Within r2SCAN shifted to the HSE06 gap, Na3Mn2TaS6 [No. 12] is found to have a static index of refraction (electronic only) of 2.69, an optical dielectric constant of 7.24, an optical constant n at 589 nm of 3.15, a long-wavelength birefringence of 0.419, a birefringence Δn at 589 nm of 0.553 and an optical absorption edge at 1 μm⁻¹ (direct transitions only) of 1.65 eV.
NaZnHf2F11 [No. 12] was studied in r2SCAN shifted to the HSE06 gap, where its static index of refraction (electronic only) equals 1.46, its optical dielectric constant equals 2.14, its optical constant n at 589 nm equals 1.47, its long-wavelength birefringence equals 0.021, its birefringence Δn at 589 nm equals 0.022 and its Abbe no. equals 93.
Ba4NiTc2O12 [No. 166] was studied in r2SCAN+U shifted to the HSE06 gap, where its static index of refraction (electronic only) equals 2.52, its optical dielectric constant equals 6.34, its optical constant n at 589 nm equals 2.84, its long-wavelength birefringence equals 0.014, its birefringence Δn at 589 nm equals 0.001 and its optical absorption edge at 1 μm⁻¹ (direct transitions only) equals 2.46 eV.
Within r2SCAN+rVV10 shifted to the HSE06 gap, SrPr2Se4 [No. 122] is found to have a static index of refraction (electronic only) of 2.75, an optical dielectric constant of 7.54, an optical constant n at 589 nm of 3.01, a long-wavelength birefringence of 0.000, a birefringence Δn at 589 nm of 0.006 and an optical absorption edge at 1 μm⁻¹ (direct transitions only) of 2.79 eV.
BaCaZnSn [No. 216] was studied in r2SCAN shifted to the HSE06 gap, where its static index of refraction (electronic only) equals 7.77, its optical dielectric constant equals 60.4, its optical constant n at 589 nm equals 2.56, its optical absorption edge at 1 μm⁻¹ (direct transitions only) equals 0.46 eV, its calculated absorption onset relative to the band gap equals 0.18 eV and its optical absorption edge at 10 μm⁻¹ (direct transitions only) equals 0.49 eV.
FrFe(SO4)2 [No. 147] was studied in r2SCAN+U shifted to the HSE06 gap, where its static index of refraction (electronic only) equals 1.69, its optical dielectric constant equals 2.84, its optical constant n at 589 nm equals 1.73, its long-wavelength birefringence equals 0.002, its birefringence Δn at 589 nm equals 0.004 and its Abbe no. equals 21.
CsGdMnO3 [No. 63] was studied in r2SCAN+U shifted to the HSE06 gap, where its static index of refraction (electronic only) equals 1.88, its optical dielectric constant equals 3.53, its optical constant n at 589 nm equals 1.92, its long-wavelength birefringence equals 0.078, its birefringence Δn at 589 nm equals 0.085 and its Abbe no. equals 27.
Bi2(SeO3)3 [P21/c] was studied in r2SCAN shifted to the HSE06 gap with spin–orbit coupling, where its static index of refraction (electronic only) equals 2.08, its optical dielectric constant equals 4.34, its optical constant n at 589 nm equals 2.15, its long-wavelength birefringence equals 0.027, its birefringence Δn at 589 nm equals 0.031 and its Abbe no. equals 22.
Within r2SCAN+rVV10 shifted to the HSE06 gap, Rb3Sc2CrTe6 [No. 12] is found to have a static index of refraction (electronic only) of 2.79, an optical dielectric constant of 7.76, an optical constant n at 589 nm of 3.32, a long-wavelength birefringence of 0.336, a birefringence Δn at 589 nm of 0.604 and an optical absorption edge at 1 μm⁻¹ (direct transitions only) of 1.34 eV.
CoTeCl [No. 12] was studied in r2SCAN+rVV10 shifted to the HSE06 gap, where its static index of refraction (electronic only) equals 3.12, its optical dielectric constant equals 9.76, its optical constant n at 589 nm equals 4.49, its long-wavelength birefringence equals 0.608, its birefringence Δn at 589 nm equals 1.868 and its optical absorption edge at 1 μm⁻¹ (direct transitions only) equals 1.96 eV.
In the lab, Na2Si2O5 (orthorhombic, Pbcn) shows a refractive index of 1.51 (at 589 nm, higher of two listed indices). Within r2SCAN shifted to the HSE06 gap, Na2Si2O5 [Pna21] is found to have a static index of refraction (electronic only) of 1.51, an optical dielectric constant of 2.28, an optical constant n at 589 nm of 1.52, a long-wavelength birefringence of 0.018, a birefringence Δn at 589 nm of 0.019 and an Abbe no. of 73.
NaRaY(BO3)2 [R-3] was studied in r2SCAN shifted to the HSE06 gap, where its static index of refraction (electronic only) equals 1.70, its optical dielectric constant equals 2.89, its optical constant n at 589 nm equals 1.72, its long-wavelength birefringence equals 0.047, its birefringence Δn at 589 nm equals 0.049 and its Abbe no. equals 56.
Within r2SCAN+U+rVV10 shifted to the HSE06 gap, CoRe2O8·4H2O [No. 2] is found to have a static index of refraction (electronic only) of 1.83, an optical dielectric constant of 3.34, an optical constant n at 589 nm of 1.87, a long-wavelength birefringence of 0.055, a birefringence Δn at 589 nm of 0.066 and an Abbe no. of 26.
Within r2SCAN shifted to the HSE06 gap, NdCdPO [No. 166] is found to have a static index of refraction (electronic only) of 2.79, an optical dielectric constant of 7.78, an optical constant n at 589 nm of 3.08, a long-wavelength birefringence of 0.093, a birefringence Δn at 589 nm of 0.114 and an optical absorption edge at 1 μm⁻¹ (direct transitions only) of 2.72 eV.
Within r2SCAN+rVV10 shifted to the HSE06 gap, C12H9F3N2Si [No. 2] is found to have a static index of refraction (electronic only) of 1.92, an optical dielectric constant of 3.68, an optical constant n at 589 nm of 2.18, a long-wavelength birefringence of 0.808, a birefringence Δn at 589 nm of 1.327 and an optical absorption edge at 1 μm⁻¹ (direct transitions only) of 2.52 eV.
RbFeS2 [No. 71] was studied in r2SCAN+rVV10 shifted to the HSE06 gap, where its static index of refraction (electronic only) equals 2.25, its optical dielectric constant equals 5.08, its optical constant n at 589 nm equals 2.49, its long-wavelength birefringence equals 0.298, its birefringence Δn at 589 nm equals 0.397 and its optical absorption edge at 1 μm⁻¹ (direct transitions only) equals 2.60 eV.